Computed values

The band of the C-C stretch of CH bonded to two C and Ru (mixed with the bend of CH bonded to two C and Ru; the highest in wavenumber of 3 such; 3 modes per cell) at the reacting site after the step RuCp2 → C10H9Ru* + H* (RuCp2 dissociates at a C-H bond of a ring) on Ru(0001), with a quarter layer of O in hcp hollows (2×2) (1.0 nm² cell) was studied in rev-vdW-DF2 (remark: the product may have lower forms), where its mean bond length ⟨r⟩ of the stretching bonds equals 1.434 Å.